First-principles data

At the rev-vdW-DF2 level, W_Mo defect in a free-standing 2H-MoTe2 monolayer (remark: not checked against measurements) shows a neutral formation energy with elemental references body-centred cubic tungsten and molybdenum of 0.58 eV.